DFT results

DFT-LDA gives ordered MoS0.5Te1.5 (C2/m, monoclinic) a calculated electronic band gap of 0.47 eV. HSE predicts that a 2D form of SnGeS2Se2 (P21/m, monoclinic) (number of layers: 1) has a calculated electronic band gap of 1.15 eV. PBEsol+DMFT predicts that the ScTiO (110) surface (P4/nmm, tetragonal) (slab thickness = 4.4 Å) has a calculated electronic band gap of 0.00 eV. HSE12s gives the ScHfAu4 (010) surface (C2/m, monoclinic) (slab thickness = 5.3 Å) a calculated electronic band gap of 0.00 eV. HSE gives the Co2Pd2Ni (11-20) surface (R3m, rhombohedral) (slab thickness = 7.8 Å) a calculated electronic band gap of 0.00 eV. HSE predicts that the In2SnO5 (001) surface (Cmcm, orthorhombic) (slab thickness = 15.7 Å) has a calculated electronic band gap of 2.92 eV. HISS gives the CoNiCu2 (11-20) surface (R-3m, rhombohedral) (slab thickness = 7.4 Å) a calculated electronic band gap of 0.00 eV. HISS gives Ba3IrO6 (C2/m, monoclinic) (remark: not the ground state) a calculated electronic band gap of 2.32 eV. AM05 predicts that the HfZr2Zn3 (110) surface (P4/mmm, tetragonal) (slab thickness = 4.6 Å) has a calculated electronic band gap of 0.00 eV. HSE12 gives a (001) slab of ordered Sc0.5Al0.5N (slab thickness ca. 8 Å, Miller indices {100} in the underlying cubic lattice, In substitution at the outermost Sc positions) a calculated electronic band gap of 1.87 eV. WC gives Ba4SiBr4 (P-1) a calculated electronic band gap of 0.77 eV. r²SCAN gives CrPdAgAu (Pmmm, orthorhombic) a calculated electronic band gap of 0.00 eV. HSE predicts that the La3IrPt2 (100) surface (C2/m, monoclinic) (slab thickness = 20.6 Å) has a calculated electronic band gap of 0.00 eV. HISS predicts that AuAlS2 (C2/m, monoclinic) has a calculated electronic band gap of 2.83 eV. HSE predicts that the (10-10) surface of IrNi5 (P-62m) (3.8 Å film) has a calculated electronic band gap of 0.00 eV. HISS predicts that the (010) surface of InAl4P2As3 (Cm) (6.0 Å film) has a calculated electronic band gap of 1.32 eV. PBEsol+DMFT gives Hf2Ti2P5 (C2/m) a calculated electronic band gap of 0.00 eV. HSE predicts that a (11-20) slab of Mg2Pd3Sb (approximately 9 Å thick, indexed in the unit cell of the ordered structure) has a calculated electronic band gap of 0.00 eV. r²SCAN predicts that the Co3Ni (111) surface (Pm-3m, cubic) (slab thickness = 6.0 Å) has a calculated electronic band gap of 0.00 eV. HISS gives the (11-20) surface of Na4CdAs2 (R-3m) (7.7 Å film) a calculated electronic band gap of 0.97 eV. HSE gives the TiNb2Mo3 (110) surface (Amm2, orthorhombic) (slab thickness = 7.8 Å) a calculated electronic band gap of 0.00 eV. HSE gives Cd2In2O5 (R3m, rhombohedral) a calculated electronic band gap of 1.60 eV. HISS predicts that the K2NaBi (10-10) surface (P63/mmc, hexagonal) (slab thickness = 9.8 Å) has a calculated electronic band gap of 0.30 eV. HSE gives the Li5CuO4 (100) surface (C2/m, monoclinic) (slab thickness = 4.5 Å) a calculated electronic band gap of 2.69 eV. HSE predicts that the NaLiTe (010) surface (Pnma, orthorhombic) (slab thickness = 11.4 Å) has a calculated electronic band gap of 2.85 eV. HSE predicts that the (110) surface of BaPdZnSb2 (P4/nmm) (7.1 Å film) has a calculated electronic band gap of 0.00 eV. PBEsol+D3(BJ) gives HgTeCl (P-1) a calculated electronic band gap of 0.53 eV. DFT-LDA gives the MgScNi (110) surface (P4/mmm, tetragonal) (slab thickness = 9.0 Å) a calculated electronic band gap of 0.00 eV. HSE gives the Ru3Rh (100) surface (Imm2, orthorhombic) (slab thickness = 8.1 Å) a calculated electronic band gap of 0.00 eV. HSE gives the SrCa3Zn (010) surface (Cm, monoclinic) (slab thickness = 6.2 Å) a calculated electronic band gap of 0.00 eV. HSE03 predicts that Y3ScAg2 (P4/mmm, tetragonal) has a calculated electronic band gap of 0.00 eV. HISS gives the H2InPO5 (001) surface (P-1, triclinic) (slab thickness = 13.0 Å) a calculated electronic band gap of 6.24 eV.